Calculated properties

V2N (P-31m), dissolved Al, rich limits set by the pure elements or spontaneous vacancies, ignoring other compounds
functional: PBEsol on r2SCAN geometries
remark: the same calculation in r2SCAN missed its lab check
equilibrium E_a for V-vacancy-assisted diffusion from the ground-state site, V-rich: 5.58 eV
equilibrium activation energy for diffusion by the V vacancy mechanism, relative to its most stable site (N-rich limit): 3.89 eV